We ran PET-OMat-S (machine-learned potential) on SrPbH4 (space group P-6m2) and found that its softest optical mode frequency at q = 0 (negative if unstable) is -221.7 cm^-1.
We ran HSE06@PBE on Na4MoWO8 (space group F-43m) (+2.4% uniaxial strain along [110], other dimensions held) and found that its calculated smallest direct gap is 6.392 eV.